Simulation summary

compound & space group & case & theory & electron affinity [eV] & measured \\
\hline
SrZrSi$_{2}$O$_{7}$(30$\bar{2}$) slab & P2$_{1}$/c, no. 14 & top layer SrZrSiO$_{4}$, then O, from the bulk band edges & r2SCAN meta-GGA & 1.2 & - \\
CuInSiTe$_{4}$(001) slab & I$\bar{4}$, no. 82 & top layer half a plane of Te, then Si, from the bulk band edges & r2SCAN+rVV10 & 4.0 & - \\
AgRhF$_{6}$(10$\bar{1}$) slab & P$\bar{1}$, no. 2 & top layer F, then 2 F, from the bulk band edges & HSE06 hybrid DFT & 7.3 & - \\
In$_{4}$GeSb$_{2}$Te(001) slab & I$\bar{4}$2m, no. 121 & top layer half a plane of Sb, then 2 In, from the bulk band edges & r2SCAN+rVV10 & 4.7 & - \\
rock-salt ZnO(311) slab & - & top layer half a plane of O, then Zn, from the bulk band edges & r2SCAN meta-GGA & 4.4 & ZnO (hexagonal, P63mc): electron affinity = 4.57 eV \\
InAlP$_{2}$(001) slab & P$\bar{4}$m2, no. 115 & top layer half a plane of In, then P, from the bulk band edges & HSE06 hybrid DFT & 2.9 & - \\
AcCl3 & P63/m & (10-10) surface, ending in Cl over Cl and Ac, from the bulk band edges & HSE06 hybrid DFT & 2.3 & - \\
Ba$_{2}$P$_{7}$Cl(010) slab & P2$_{1}$/m, no. 11 & top layer half a plane of P, then P, Ba$_{2}$P$_{3}$Cl, P, 2 P and P, from the bulk band edges & HSE06 hybrid DFT & 3.0 & - \\
GdAlO$_{3}$(10$\bar{1}$4) slab & R$\bar{3}$c, no. 167 & top layer O, then GdAlO, from the bulk band edges & r2SCAN meta-GGA & 2.6 & - \\
Y$_{2}$AgAuS$_{4}$(11$\bar{2}$0) slab & P$\bar{6}$m2, no. 187 & top layer Y$_{2}$AgAuS$_{4}$, then Y$_{2}$AgAuS$_{4}$, from the bulk band edges & r2SCAN+rVV10 & 3.4 & - \\
TlTaS$_{3}$(101) slab & Pnma, no. 62 & top layer S, then Tl, from the bulk band edges & HSE06 hybrid DFT & 4.9 & - \\
Cd4BeSe5 & I-4 & (110) surface, ending in half a plane of Se over Cd, from the bulk band edges & HSE06 hybrid DFT & 3.9 & - \\
Ca$_{2}$Al$_{2}$SiO$_{7}$(001) slab & P2$_{1}$, no. 4 & top layer O, then CaSiO, from the bulk band edges & r2SCAN meta-GGA & 2.1 & - \\
Ba$_{2}$SrTi$_{3}$O$_{9}$(010) slab & Cmm2, no. 35 & top layer half a plane of O, then BaTiO, 2 O and SrTiO, from the bulk band edges & HSE06 hybrid DFT & 3.3 & - \\
MgZn2BeO4 & I-42m & (110) surface, ending in MgBeO2 over O, from the bulk band edges & r2SCAN meta-GGA & 3.2 & - \\
Cs$_{2}$H$_{2}$SiP$_{4}$O$_{14}$(001) slab & P$\bar{1}$, no. 2 & top layer O, then Cs, from the bulk band edges & HSE06 hybrid DFT & 0.6 & - \\
CaV$_{3}$O$_{7}$(100) slab & Pnma, no. 62 & top layer Ca, then 2 O, O and 2 V, from the bulk band edges & HSE06 hybrid DFT & 0.4 & - \\
MoS$_{2}$(0001) slab & P6$_{3}$/mmc, no. 194 & top layer S, then Mo, from the bulk band edges & r2SCAN+rVV10 & 4.4 & MoS2 (P63/mmc): electron affinity = 4 eV \\
Ba$_{4}$HfO$_{6}$(10$\bar{1}$1) slab & R$\bar{3}$c, no. 167 & top layer O, then 2 Ba, from the bulk band edges & HSE06 hybrid DFT & -0.7 & - \\
ottemannite Sn$_{2}$S$_{3}$(100) slab & Pnma, no. 62 & top layer Sn (out of SnS), then S (out of SnS), S, Sn (out of SnS), S (out of SnS) and SnS, from the bulk band edges & r2SCAN+rVV10 & 4.0 & Sn2S3 (Pnma): electron affinity = 3.56 eV (single crystal, 300 K, XPS and IPES) \\
monoclinic β-MoO$_{3}$(102) slab & - & top layer O, then MoO, from the bulk band edges & HSE06 hybrid DFT & 6.2 & MoO3 (Pnma): electron affinity = 6.4 eV \\
MgZnSe2 & Pmc21 & (110) surface, ending in MgZnSe2 over MgZnSe2, from the bulk band edges & r2SCAN+rVV10 & 3.8 & - \\
β-As$_{2}$Te$_{3}$(01$\bar{1}$11) slab & - & top layer Te, then As, from the bulk band edges & r2SCAN+rVV10 & 4.5 & - \\
Tl2TiF6 & P-3m1 & (10-10) surface, ending in Tl over F, from the bulk band edges & HSE06 hybrid DFT & 2.5 & - \\